{"formula": "orthorhombic W2NiIr", "sg": "#25", "xc": "r2SCAN", "orbital-resolved DOS at E_F for W 5d (eV⁻¹ per W atom)": 0.61, "orbital-resolved DOS at E_F for Ni 3d (eV⁻¹ per Ni atom)": 0.64, "orbital-resolved DOS at E_F for Ir 5d (eV⁻¹ per Ir atom)": 0.32}
{"formula": "monoclinic CsCr3Te5", "sg": "#12", "xc": "r2SCAN+rVV10", "μ_0M [T]": 0.41, "spin polarization at the Fermi level [%]": 91}